First-principles data

complex of a Ga vacancy and 3 added H near the a-Al2O3/a-InGa3Zn2O8 interface, 2.2 Å from interface 1 on the amorphous InGa3Zn2O8 side by HISS (remark: one site in one model; a metastable level in HSE06; includes a wider rearrangement of the stack; the same calculation in HSE06 missed its lab check) -> (+2/+1) charge transition level above the a-InGa3Zn2O8 VBM 2.40 eV, (+1/0) charge transition level above the a-InGa3Zn2O8 VBM 1.20 eV